Computed values

When Li4CdO3 [R-3m] is calculated with HSE06 hybrid DFT, the computed smallest valence-to-conduction band separation at the same k-point is 4.22 eV and the computed band gap including spin-orbit coupling is 4.13 eV.